First-principles data

With r²SCAN+rVV10, we obtain for SiC$_{3}$ (space group Pnnm) an incompressibility of 229 GPa.
With DFT (r2SCAN), we obtain for ScAsS (space group P3m1) a ΔE$_{f}$ of -1.47 eV atom⁻¹.
With Boltzmann equation in r²SCAN+rVV10, we obtain for 3R-moly disulfide (space group R3m) a fractional contribution of intermode tunnelling to κ$_{ph}$ at room temperature from the phonon Boltzmann equation in r2SCAN of 0.00 %, a max-to-min anisotropy ratio of the phonon thermal conductivity at room temperature from r²SCAN BTE calculations of 31.80, a lowest principal lattice thermal conductivity at room temperature from the phonon Boltzmann equation with r2SCAN force constants of 3.15 W/(m·K), an average relative linewidth ⟨Γ/ω⟩ at room temperature from the r2SCAN phonon Boltzmann equation of 0.20 % and an isotropically averaged lattice contribution to the thermal conductivity at room temperature (vdW-corrected r2SCAN) of 67.9 W/(m·K). When MoS2 (P63/mmc) is measured, the thermal conductivity is 52 W/(m K) (298 K, few-layer).
With DFT (r2SCAN), we obtain for BaAu2GeS4 (space group I222) a shear modulus μ of 11 GPa and a modulus of elasticity of 30 GPa.
Calculations on Be$_{4}$CuPd (space group F-43m) (spin-orbit: if heavy) with phonons alone in r²SCAN, at 300 K yield a resistivity due to electron-phonon scattering at room temperature of 7.03 uOhm cm and a conduction-electron mean free path at room temperature calculated with r2SCAN plus any correction for spin-orbit interaction of 15.2 nm.
With ensemble Monte Carlo (on r²SCAN's valleys corrected by HSE06), we obtain for Be2TeSe (space group I-42d) (bands: hse06, direction: fastest, kelvin: 300, field: 100, length: 50) a μ$_{e}$ along the field (Monte Carlo) of 560 cm²/Vs.
With DFT (r2SCAN), we obtain for NiCo$_{3}$ (space group Pm-3m) a ΔE$_{f}$ of -0.01 eV atom⁻¹.
With DFT (r2SCAN), we obtain for BeMg$_{4}$B$_{7}$ (space group P-6m2) a shear modulus μ of 95 GPa and a modulus of elasticity of 231 GPa.